Relaxed structures from a DFT study of the reaction Mg (adatom) + In (top layer) → Mg (top layer) + In (adatom) (incorporation of an adatom) on clean InP(110)

They can include metastable forms and reference structures, such as a clean host or a free molecule. Learned potentials proposed many of the starting structures, and made any amorphous part.

A slab (H12In30MgP30), relaxed in r2SCAN+rVV10 with the first 24 atoms held:
73
Lattice="12.4857 0 0 0 11.7716 0 0 0 22.5" pbc="T T F"
H 0 1.01 6
H 4.162 1.01 6
H 8.324 1.01 6
H 0 6.896 6
H 4.162 6.896 6
H 8.324 6.896 6
H 2.081 3.589 6.261
H 6.243 3.589 6.261
H 10.405 3.589 6.261
H 2.081 9.475 6.261
H 6.243 9.475 6.261
H 10.405 9.475 6.261
In 0 0 7.429
In 4.162 0 7.429
In 8.324 0 7.429
P 2.081 4.414 7.429
P 6.243 4.414 7.429
P 10.405 4.414 7.429
In 0 5.886 7.429
In 4.162 5.886 7.429
In 8.324 5.886 7.429
P 2.081 10.3 7.429
P 6.243 10.3 7.429
P 10.405 10.3 7.429
P 0 1.386 9.533
P 4.171 1.39 9.536
P 8.313 1.391 9.534
In 2.086 2.86 9.475
In 6.24 2.881 9.49
In 10.401 2.854 9.468
P 0.002 7.3 9.507
P 4.169 7.26 9.546
P 8.312 7.27 9.54
In 2.105 8.748 9.476
In 10.387 8.744 9.472
In 6.234 8.755 9.485
In 0.002 5.806 11.533
In -0.001 11.612 11.544
P 2.089 4.339 11.564
P 6.232 4.307 11.615
P 10.403 4.33 11.56
In 8.305 5.795 11.603
P 2.108 10.188 11.586
P 6.243 10.152 11.63
P 10.376 10.179 11.585
In 4.183 11.673 11.586
In 8.303 11.665 11.575
In 4.175 5.836 11.651
P -0.001 1.339 13.605
P 8.315 1.393 13.649
In 10.416 2.829 13.636
P 0.012 7.4 13.551
P 4.157 1.403 13.669
In 2.058 2.855 13.651
P 8.338 7.223 13.734
In 6.237 2.888 13.785
P 4.138 7.186 13.801
In 6.204 8.675 13.786
In 2.158 8.785 13.756
In 10.372 8.794 13.766
In 12.477 5.551 15.17
In 4.161 11.284 15.336
In 8.309 11.284 15.323
In 8.224 5.302 15.391
Mg 4.205 5.331 15.497
In 12.472 11.378 15.516
P 1.939 4.165 15.887
P 10.503 4.183 15.86
P 6.238 10.037 15.971
P 10.383 10.046 15.99
P 2.083 10.051 15.985
P 6.243 4.014 16.063
In 0.07 2.37 16.72

A slab (H12In30MgP30), relaxed in r2SCAN+rVV10 with the first 24 atoms held:
73
Lattice="12.4857 0 0 0 11.7716 0 0 0 22.5" pbc="T T F"
H 0 1.01 6
H 4.162 1.01 6
H 8.324 1.01 6
H 0 6.896 6
H 4.162 6.896 6
H 8.324 6.896 6
H 2.081 3.589 6.261
H 6.243 3.589 6.261
H 10.405 3.589 6.261
H 2.081 9.475 6.261
H 6.243 9.475 6.261
H 10.405 9.475 6.261
In 0 0 7.429
In 4.162 0 7.429
In 8.324 0 7.429
P 2.081 4.414 7.429
P 6.243 4.414 7.429
P 10.405 4.414 7.429
In 0 5.886 7.429
In 4.162 5.886 7.429
In 8.324 5.886 7.429
P 2.081 10.3 7.429
P 6.243 10.3 7.429
P 10.405 10.3 7.429
P 0.01 1.391 9.533
P 4.152 1.39 9.536
P 8.322 1.385 9.534
In 2.083 2.881 9.49
In 6.237 2.86 9.475
In 10.407 2.855 9.469
P 0.011 7.27 9.541
P 4.154 7.26 9.546
P 8.321 7.3 9.508
In 6.218 8.748 9.476
In 10.422 8.744 9.473
In 2.088 8.755 9.486
In 8.321 5.807 11.535
In 8.323 11.612 11.545
P 2.091 4.306 11.614
P 6.234 4.339 11.566
P 10.405 4.33 11.561
In 0.018 5.794 11.603
P 2.08 10.153 11.631
P 6.214 10.187 11.587
P 10.431 10.179 11.585
In 0.019 11.666 11.575
In 4.139 11.673 11.586
In 4.148 5.836 11.652
P 8.324 1.339 13.606
P 0.008 1.393 13.649
In 10.392 2.829 13.638
P 8.31 7.4 13.552
P 4.166 1.404 13.669
In 6.265 2.855 13.652
P 12.47 7.223 13.734
In 2.086 2.888 13.786
P 4.183 7.186 13.802
In 2.118 8.675 13.786
In 6.163 8.784 13.757
In 10.437 8.793 13.767
In 8.331 5.55 15.171
In 0.012 11.284 15.324
In 4.16 11.284 15.336
In 0.098 5.3 15.392
Mg 4.115 5.332 15.498
In 8.334 11.377 15.516
P 6.383 4.165 15.888
P 10.305 4.183 15.862
P 2.084 10.038 15.971
P 10.425 10.046 15.991
P 6.238 10.051 15.986
P 2.079 4.014 16.065
In 8.25 2.369 16.723

A slab (H12In30MgP30), relaxed in r2SCAN+rVV10 with the first 24 atoms held:
73
Lattice="12.4857 0 0 0 11.7716 0 0 0 22.5" pbc="T T F"
H 0 1.01 6
H 4.162 1.01 6
H 8.324 1.01 6
H 0 6.896 6
H 4.162 6.896 6
H 8.324 6.896 6
H 2.081 3.589 6.261
H 6.243 3.589 6.261
H 10.405 3.589 6.261
H 2.081 9.475 6.261
H 6.243 9.475 6.261
H 10.405 9.475 6.261
In 0 0 7.429
In 4.162 0 7.429
In 8.324 0 7.429
P 2.081 4.414 7.429
P 6.243 4.414 7.429
P 10.405 4.414 7.429
In 0 5.886 7.429
In 4.162 5.886 7.429
In 8.324 5.886 7.429
P 2.081 10.3 7.429
P 6.243 10.3 7.429
P 10.405 10.3 7.429
P 4.162 1.386 9.533
P 8.331 1.392 9.534
P 12.478 1.393 9.533
In 2.081 2.863 9.476
In 6.243 2.863 9.476
In 10.404 2.874 9.482
P 4.161 7.285 9.518
P 8.328 7.271 9.541
P 12.48 7.27 9.541
In 2.075 8.746 9.475
In 6.248 8.745 9.474
In 10.404 8.751 9.483
In 4.162 11.621 11.55
P 2.093 4.331 11.569
P 6.23 4.333 11.569
P 10.404 4.309 11.606
In 0.001 5.794 11.602
In 4.161 5.848 11.597
In 8.322 5.794 11.602
P 2.052 10.187 11.585
P 6.27 10.185 11.586
P 10.404 10.15 11.626
In 8.342 11.667 11.574
In 12.466 11.667 11.573
P 4.161 1.352 13.616
P 4.16 7.343 13.64
P 0.016 1.393 13.651
P 8.306 1.393 13.652
In 10.404 2.832 13.724
In 2.106 2.873 13.681
In 6.216 2.872 13.678
P 0.029 7.228 13.732
P 8.294 7.229 13.732
In 10.405 8.69 13.788
In 2.095 8.781 13.753
In 6.227 8.78 13.754
Mg 4.155 5.59 15.326
In -0.001 11.28 15.32
In 8.323 11.279 15.32
In 8.344 5.304 15.383
In 12.466 5.303 15.383
In 4.16 11.36 15.482
P 2.188 4.172 15.893
P 6.132 4.178 15.887
P 10.404 4.03 16.018
P 2.069 10.048 15.986
P 6.252 10.047 15.986
P 10.404 10.04 15.971
In 4.173 2.393 16.758

A slab (H12In30MgP30), relaxed in r2SCAN+rVV10 with the first 24 atoms held:
73
Lattice="12.4857 0 0 0 11.7716 0 0 0 22.5" pbc="T T F"
H 0 1.01 6
H 4.162 1.01 6
H 8.324 1.01 6
H 0 6.896 6
H 4.162 6.896 6
H 8.324 6.896 6
H 2.081 3.589 6.261
H 6.243 3.589 6.261
H 10.405 3.589 6.261
H 2.081 9.475 6.261
H 6.243 9.475 6.261
H 10.405 9.475 6.261
In 0 0 7.429
In 4.162 0 7.429
In 8.324 0 7.429
P 2.081 4.414 7.429
P 6.243 4.414 7.429
P 10.405 4.414 7.429
In 0 5.886 7.429
In 4.162 5.886 7.429
In 8.324 5.886 7.429
P 2.081 10.3 7.429
P 6.243 10.3 7.429
P 10.405 10.3 7.429
P 0.007 1.393 9.532
P 4.155 1.392 9.534
P 8.323 1.417 9.505
In 2.083 2.883 9.495
In 6.227 2.878 9.489
In 10.417 2.872 9.481
P 0.01 7.27 9.54
P 4.154 7.26 9.547
P 8.321 7.266 9.542
In 2.089 8.748 9.476
In 6.231 8.733 9.464
In 10.407 8.731 9.462
In 8.326 11.683 11.52
P 2.089 4.282 11.633
P 6.21 4.309 11.602
P 10.428 4.311 11.593
In 8.315 5.745 11.577
In 0.025 5.789 11.599
In 4.144 5.82 11.644
P 2.081 10.182 11.6
P 6.246 10.207 11.557
P 10.403 10.198 11.558
In 0.007 11.67 11.572
In 4.153 11.678 11.583
P 8.309 1.509 13.523
In 6.216 8.699 13.629
In 10.394 8.705 13.642
P 4.175 1.371 13.687
P 12.483 1.36 13.671
P 8.315 7.227 13.678
P 0.001 7.26 13.703
In 2.115 8.696 13.716
In 2.087 2.877 13.837
In 10.433 2.901 13.759
In 6.204 2.955 13.814
P 4.17 7.228 13.763
In 8.321 11.454 15.16
In 0.055 11.249 15.328
In 4.098 11.256 15.339
In 0.048 5.336 15.37
In 8.289 5.338 15.463
Mg 4.152 5.383 15.474
P 6.332 10.09 15.85
P 10.308 10.085 15.86
P 2.082 4.111 16.027
P 6.224 4.114 16.041
P 10.424 4.136 15.99
P 2.076 9.942 16.005
In 8.293 8.227 16.778

A slab (H12In30MgP30), relaxed in r2SCAN+rVV10 with the first 24 atoms held:
73
Lattice="12.4857 0 0 0 11.7716 0 0 0 22.5" pbc="T T F"
H 0 1.01 6
H 4.162 1.01 6
H 8.324 1.01 6
H 0 6.896 6
H 4.162 6.896 6
H 8.324 6.896 6
H 2.081 3.589 6.261
H 6.243 3.589 6.261
H 10.405 3.589 6.261
H 2.081 9.475 6.261
H 6.243 9.475 6.261
H 10.405 9.475 6.261
In 0 0 7.429
In 4.162 0 7.429
In 8.324 0 7.429
P 2.081 4.414 7.429
P 6.243 4.414 7.429
P 10.405 4.414 7.429
In 0 5.886 7.429
In 4.162 5.886 7.429
In 8.324 5.886 7.429
P 2.081 10.3 7.429
P 6.243 10.3 7.429
P 10.405 10.3 7.429
P -0.001 1.394 9.533
P 4.163 1.413 9.51
P 8.327 1.394 9.531
In 2.074 2.879 9.49
In 6.25 2.88 9.49
In 10.406 2.875 9.488
P 8.327 7.271 9.538
P 12.484 7.271 9.538
In 2.087 8.735 9.465
In 6.238 8.735 9.465
In 10.406 8.744 9.473
P 4.162 7.256 9.555
In 4.162 11.689 11.535
P 2.068 4.311 11.607
P 6.258 4.31 11.605
P 10.407 4.288 11.618
In 4.163 5.782 11.634
In 8.334 5.79 11.596
In 12.479 5.791 11.597
P 2.084 10.202 11.561
P 6.242 10.206 11.559
P 10.406 10.173 11.596
In 8.337 11.669 11.569
In 12.475 11.667 11.57
P 4.162 1.509 13.545
In 2.115 8.709 13.649
In 6.212 8.711 13.643
P 0.016 1.364 13.663
P 8.309 1.364 13.662
P 0.013 7.263 13.699
P 8.313 7.262 13.698
In 10.406 8.709 13.73
In 10.405 2.839 13.78
In 2.053 2.935 13.806
In 6.271 2.937 13.807
P 4.164 7.214 13.766
In 4.162 11.444 15.18
In 8.381 11.262 15.327
In 12.44 11.259 15.327
In 0.031 5.339 15.365
In 8.295 5.339 15.365
Mg 4.162 5.314 15.478
P 2.161 10.088 15.869
P 6.17 10.093 15.862
P 2.06 4.104 16.03
P 6.265 4.107 16.031
P 10.406 4.142 15.976
P 10.408 9.958 16.004
In 4.188 8.207 16.814
